We ran r2SCAN+rVV10 on a shorted capacitor of wurtzite Al0.67Sc0.33N (0001) between Ti-ended TiN(111) electrodes (8 cation planes thick, ordered alloy with zigzag chains of the rarer cation, rock-salt TiN strained to fit the film, abrupt single-domain model, with Ru in place of the metal of the electrode's first plane at its top interface, polarized away from the top interface, at the interface that the polarization points away from) (remark: not checked against measurements; the electrode is strained by up to 5.6%; an electrode reconstructed) and found that its distance between the film's outermost cation plane and the first electrode plane is 2.62 angstrom, its out-of-plane buckling of the electrode's atomic layer adjacent to the film is 0.33 angstrom, its Bader charge per unit area of the electrode half nearer the interface is 1.97 e/nm², its mean N Bader charge (outermost N sites of the film) is -1.93 e and its max. height of film N above the film's terminating cation layer is 0.53 angstrom.
When a shorted metal-ferroelectric-metal structure of Pca2_1 ZrO₂(111) with Ru(0001) as top and bottom electrodes (6 cation planes thick, hcp Ru strained to fit the film, abrupt single-domain model, polarization counted from cubic fluorite, with 1/2 O removed and 1/2 N added for each outermost cation at its top interface, polarized toward the top interface, at the interface that the polarization points toward) is calculated with r2SCAN+rVV10 (remark: not checked against measurements), the distance between the film's outermost cation plane and the first electrode plane is 2.59 angstrom, the out-of-plane buckling of the electrode's atomic layer adjacent to the film is 0.13 angstrom, the Bader charge per unit area of the electrode half nearer the interface is 0.61 e/nm², the mean N Bader charge (outermost N sites of the film) is -1.33 e, the mean O Bader charge (outermost O sites of the film) is -1.29 e and the max. height of film N above the film's terminating cation layer is 1.26 angstrom.
We ran r2SCAN+rVV10 on a shorted capacitor of tetragonal (P4mm) PbZr0.5Ti0.5O3 (001) between Ni(001) electrodes (17 cation planes thick, ending in (Zr,Ti)O2, ordered alloy, fcc Ni strained to fit the film, abrupt single-domain model, at the interface that the polarization points toward) (remark: not checked against measurements) and found that its distance between the film's outermost cation plane and the first electrode plane is 1.92 angstrom, its out-of-plane buckling of the electrode's atomic layer adjacent to the film is 0.58 angstrom, its Bader charge per unit area of the electrode half nearer the interface is -0.14 e/nm², its mean magnetic moment in the electrode's first plane is 0.69 μB, its mean O Bader charge (outermost O sites of the film) is -1.26 e and its max. height of film O above the film's terminating cation layer is -0.21 angstrom.
When a shorted capacitor of polar (Pca21) Hf0.5Zr0.5O2 (001) between Ti-ended TiN(111) electrodes (8 cation planes thick, ordered alloy, rock-salt TiN strained to fit the film, abrupt single-domain model, polarization counted from cubic fluorite, with W in place of the metal of the electrode's first plane at its top interface, polarized toward the top interface, at the interface that the polarization points away from) is calculated with r2SCAN+rVV10 (remark: not checked against measurements), the distance between the film's outermost cation plane and the first electrode plane is 2.80 angstrom, the out-of-plane buckling of the electrode's atomic layer adjacent to the film is 0.17 angstrom, the Bader charge per unit area of the electrode half nearer the interface is 5.64 e/nm², the mean O Bader charge (outermost O sites of the film) is -1.40 e and the max. height of film O above the film's terminating cation layer is 1.71 angstrom.
When a shorted capacitor of polar (Pca21) HfO2 (111) between Ru(0001) electrodes (6 cation planes thick, hcp Ru strained to fit the film, abrupt single-domain model, polarization counted from cubic fluorite, with 1/2 O removed and 1/2 F added for each outermost cation at its top interface, polarized toward the top interface, at the interface that the polarization points toward) is calculated with r2SCAN+rVV10 (remark: not checked against measurements), the distance between the film's outermost cation plane and the first electrode plane is 2.69 angstrom, the out-of-plane buckling of the electrode's atomic layer adjacent to the film is 0.12 angstrom, the Bader charge per unit area of the electrode half nearer the interface is -2.42 e/nm², the mean F Bader charge (outermost F sites of the film) is -0.81 e, the mean O Bader charge (outermost O sites of the film) is -1.25 e and the max. height of film F above the film's terminating cation layer is 0.21 angstrom.
We ran r2SCAN+rVV10 on the Mo(110)/w-Al₀.₆₇Sc₀.₃₃N(0001)/Mo(110) capacitor in short circuit (8 cation planes thick, ordered alloy with zigzag chains of the rarer cation, bcc Mo strained to fit the film, abrupt single-domain model, with W in place of the metal of the electrode's first plane at its top interface, polarized away from the top interface, at the interface that the polarization points toward) (remark: not checked against measurements) and found that its distance between the film's outermost cation plane and the first electrode plane is 2.59 angstrom, its out-of-plane buckling of the electrode's atomic layer adjacent to the film is 0.43 angstrom, its Bader charge per unit area of the electrode half nearer the interface is -3.25 e/nm², its mean N Bader charge (outermost N sites of the film) is -2.21 e and its max. height of film N above the film's terminating cation layer is -0.32 angstrom.
When a shorted PbTiO₃ FeCAP (P4mm phase, (001) orientation) with RuO₂-terminated SrRuO₃(001) on both sides (17 cation planes thick, ending in PbO, cubic perovskite SrRuO3 strained to fit the film, abrupt single-domain model, with La in place of all the outermost cations at its top interface, polarized away from the top interface, reached by spontaneous reversal from the opposite polarity, at the interface that the polarization points away from) is calculated with r2SCAN+rVV10 (remark: not checked against measurements; the film reconstructed here), the distance between the film's outermost cation plane and the first electrode plane is 1.99 angstrom, the out-of-plane buckling of the electrode's atomic layer adjacent to the film is 0.10 angstrom, the Bader charge per unit area of the electrode half nearer the interface is -2.70 e/nm², the mean O Bader charge (outermost O sites of the film) is -1.23 e and the max. height of film O above the film's terminating cation layer is 0.07 angstrom.
We ran r2SCAN+rVV10 on a capacitor stack at 0 V (film: wurtzite Al₀.₇₅Y₀.₂₅N (0001), both electrodes: B-terminated ZrB₂ (0001)) (8 cation planes thick, ordered alloy with zigzag chains of the rarer cation, AlB2-type ZrB2 strained to fit the film, abrupt single-domain model, at the interface that the polarization points toward) (remark: not checked against measurements; the electrode is strained by up to 5.6%) and found that its distance between the film's outermost cation plane and the first electrode plane is 2.33 angstrom, its out-of-plane buckling of the electrode's atomic layer adjacent to the film is 0.18 angstrom, its Bader charge per unit area of the electrode half nearer the interface is -5.44 e/nm², its mean N Bader charge (outermost N sites of the film) is -2.26 e and its max. height of film N above the film's terminating cation layer is -0.43 angstrom.
We ran r2SCAN+rVV10 on a shorted metal-ferroelectric-metal structure of Pca2_1 Hf₀.₅Zr₀.₅O₂(001) with Mo(110) as top and bottom electrodes (8 cation planes thick, ordered alloy, bcc Mo strained to fit the film, abrupt single-domain model, polarization counted from cubic fluorite, with V in place of all the outermost cations and 1/2 O added for each outermost cation at its top interface, polarized away from the top interface, at the interface that the polarization points away from) (remark: not checked against measurements; the film reconstructed here) and found that its distance between the film's outermost cation plane and the first electrode plane is 2.72 angstrom, its out-of-plane buckling of the electrode's atomic layer adjacent to the film is 0.24 angstrom, its Bader charge per unit area of the electrode half nearer the interface is 6.82 e/nm², its mean O Bader charge (outermost O sites of the film) is -1.11 e and its max. height of film O above the film's terminating cation layer is 1.55 angstrom.
When the Ru(0001)/w-Zn₀.₆₇Mg₀.₃₃O(0001)/Ru(0001) junction in short circuit (8 cation planes thick, ordered alloy with zigzag chains of the rarer cation, hcp Ru strained to fit the film, abrupt single-domain model, at the interface that the polarization points toward) is calculated with r2SCAN+rVV10 (remark: not checked against measurements), the distance between the film's outermost cation plane and the first electrode plane is 2.52 angstrom, the out-of-plane buckling of the electrode's atomic layer adjacent to the film is 0.10 angstrom, the Bader charge per unit area of the electrode half nearer the interface is -1.89 e/nm², the mean O Bader charge (outermost O sites of the film) is -1.40 e and the max. height of film O above the film's terminating cation layer is -0.68 angstrom.
We ran r2SCAN+rVV10 on the Ir(111)/w-Ga₀.₆₇Sc₀.₃₃N(0001)/Ir(111) capacitor in short circuit (8 cation planes, ordered, zigzag minority-cation chains, fcc Ir matched to film, abrupt, single domain, P-head interface) (remark: not checked against measurements) and found that its distance between the film's outermost cation plane and the first electrode plane is 2.47 angstrom, its out-of-plane buckling of the electrode's atomic layer adjacent to the film is 0.12 angstrom, its Bader charge per unit area of the electrode half nearer the interface is -3.24 e/nm², its mean N Bader charge (outermost N sites of the film) is -1.63 e and its max. height of film N above the film's terminating cation layer is -0.56 angstrom.
When a shorted capacitor of wurtzite ZnO (0001) between N-ended ZrN(111) electrodes (8 cation planes thick, rock-salt ZrN strained to fit the film, abrupt single-domain model, at the interface that the polarization points away from) is calculated with r2SCAN+rVV10 (remark: not checked against measurements), the distance between the film's outermost cation plane and the first electrode plane is 2.43 angstrom, the out-of-plane buckling of the electrode's atomic layer adjacent to the film is 0.00 angstrom, the Bader charge per unit area of the electrode half nearer the interface is 2.20 e/nm², the mean O Bader charge (outermost O sites of the film) is -1.22 e and the max. height of film O above the film's terminating cation layer is 0.55 angstrom.